Calculated properties

the aqueous oxidation of the Si-Si bond of Si(SiH3)(OH)2-SiH3 (a cluster model of silicon) by H2SO5, 3 further explicit waters, etchant at 1 mol/L, its parts already together, one-step oxidation / ωB97M-V/SMD//B3LYP-D4 (remark: this method missed its lab check) / ΔG‡ relative to separated reactants for 2 Si-O bonds forming, Si-Si bond breaking, O-O bond breaking and 2 H transfers, 25 °C 93.6 kJ mol⁻¹
aqueous cleavage of the Sn-O bond of Sn(CH3)2(OH)-OSn(OH)2CH3 (a cluster model of a tin-oxo resist) by acid hydrolysis with H3O⁺, hydrolysis in 1 M etchant with 3 extra explicit solvent waters / ωB97M-V/SMD//B3LYP-D4 (remark: this method missed its lab check; no saddle was found, so a constrained structure stands in for it; includes the metal's uptake of water; the metal may hold too few waters; forms with a further bridge, which can be much lower, were left out) / transition-state Gibbs energy with respect to the separated reactants (Sn–O scission, 25 °C) 0.3 kJ mol⁻¹
Ge-H bond oxidation by CH3CO3H with HF in aqueous solution, GeH2(SiH3)-H cluster model of SiGe, 3 extra explicit H2O, preassociated etchant at 1 mol/L, concerted oxidation / ωB97M-V/C-PCM//B3LYP-D4 (remark: this method missed its lab check; probably too high, as this functional overestimates saddles with a long O-O bond) / ΔGTS vs. isolated reactants (Ge–O + H–O formation, Ge–H + O–O scission, T = 25 °C) 136.1 kJ mol⁻¹
the aqueous cleavage of the Zr-N bond of Zr(OH)3-NHZr(OH)3 (a cluster model of the oxidised surface of a nitride of Zr) by acid hydrolysis with H3O⁺, 3 further explicit waters, etchant at 1 mol/L, hydrolysis / r2SCAN-D4/SMD//B3LYP-D4 (remark: this method missed its lab check; includes the metal's uptake of water; the metal may hold too few waters; forms with a further bridge, which can be much lower, were left out) / transition-state Gibbs energy with respect to the separated reactants (Zr–N scission, 25 °C) -116.9 kJ mol⁻¹ / free energy of the product complex with respect to the isolated reactants at 25 °C -217.0 kJ mol⁻¹
aqueous oxidation of the Ge-Ge bond of GeH3-GeH3 (a cluster model of germanium) by H2O2, microsolvated by 3 additional waters, 1 mol/L etchant, concerted oxidation / PBE0-D3(BJ)/SMD//B3LYP-D4 (remark: this method missed its lab check) / activation Gibbs energy ΔG‡ with respect to separated reactants, 2 Ge–O bonds forming as Ge–Ge and O–O bonds break, 25 °C 162.3 kJ mol⁻¹
wet-chemical oxidation of the Ge–Ge bond in the germanium model GeH2(GeH3)-GeH3 with aqueous H2O2 as the oxidant, microsolvated by 3 additional waters, 1 mol/L etchant, concerted oxidation / ωB97M-V/SMD//B3LYP-D4 (remark: this method missed its lab check) / activation Gibbs energy ΔG‡ with respect to separated reactants, 2 Ge–O bonds forming as Ge–Ge and O–O bonds break, 25 °C 177.0 kJ mol⁻¹
aqueous cleavage of the In-O bond of In(OH)2(H2O)-OZn(OH)(H2O)2 (a cluster model of an oxide of In, Ga, Zn or Sn, such as IGZO or ITO) by water, hydrolyzed in pure water, 3 more waters included explicitly / ωB97M-V/C-PCM//B3LYP-D4 (remark: this method missed its lab check; includes the metal's uptake of water; the metal may hold too few waters; forms with a further bridge, which can be much lower, were left out) / transition-state Gibbs energy with respect to the separated reactants (In–O scission, 25 °C) 8.5 kJ mol⁻¹ / free energy of the product complex with respect to the isolated reactants at 25 °C -12.0 kJ mol⁻¹
the aqueous cleavage of the Sn-O bond of Sn(OH)3-OSn(OH)3 (a cluster model of SnO2) by acid hydrolysis with H3O⁺, 2 further explicit waters, etchant at 1 mol/L, hydrolysis / ωB97M-V/C-PCM//B3LYP-D4 (remark: this method missed its lab check; in ωB97M-V/SMD it lies below a neighboring minimum, so is no barrier from that side; includes the metal's uptake of water; the metal may hold too few waters; forms with a further bridge, which can be much lower, were left out) / transition-state Gibbs energy with respect to the separated reactants (Sn–O scission, 25 °C) -43.1 kJ mol⁻¹
the aqueous oxidation of the Si-H bond of SiH2(GeH3)-H (a cluster model of SiGe) by H2O2 with HCl, 3 further explicit waters, etchant at 1 mol/L, its parts already together, one-step oxidation / ωB97M-V/C-PCM//B3LYP-D4 (remark: this method missed its lab check; probably too high, as this functional overestimates saddles with a long O-O bond) / activation Gibbs energy ΔG‡ with respect to separated reactants, Si–O and H–O bonds forming, Si–H and O–O bonds breaking, H transfer, 25 °C 144.1 kJ mol⁻¹
oxidation of the silicon model compound Si(SiH3)3–H at the Si–H bond with AcOOH in water, microsolvated by 3 additional waters, 1 mol/L etchant, concerted oxidation / DLPNO-CCSD(T)/CBS//B3LYP-D4 plus ωB97M-V/SMD solvation (remark: this method missed its lab check) / activation Gibbs energy ΔG‡ with respect to separated reactants, Si–O and H–O bonds forming, Si–H and O–O bonds breaking, H transfer, 25 °C 141.4 kJ mol⁻¹
hydrolytic cleavage of the tantalum–oxygen bond of the Ta2O5 model compound TaO(OH)2-OTaO(OH)2 by H3O⁺ in aqueous acid, hydrolysis in 1 M etchant with 6 extra explicit solvent waters / PBE0-D3(BJ)/SMD//B3LYP-D4 (remark: this method missed its lab check; includes the metal's uptake of water; the metal may hold too few waters; forms with a further bridge, which can be much lower, were left out) / transition-state Gibbs energy with respect to the separated reactants (Ta–O scission, 25 °C) -33.0 kJ mol⁻¹ / free energy of the product complex with respect to the isolated reactants at 25 °C -60.0 kJ mol⁻¹
oxidation of the Ge–H bond in the Ge cluster model GeH(GeH3)2-H by Br2 in aqueous solution, microsolvated by 3 additional waters, 1 mol/L etchant, concerted oxidation / ωB97M-V/C-PCM//B3LYP-D4 (remark: this method missed its lab check; no saddle was found, so a constrained structure stands in for it) / ΔGTS vs. isolated reactants (Ge–Br + H–Br formation, Ge–H + Br–Br scission, T = 25 °C) 41.9 kJ mol⁻¹